Computed values

tetragonal Co₃CuAl₄ (P4/mmm) by r²SCAN -> volume scaling exponent of the magnetic moment 3.49, bulk modulus 163 GPa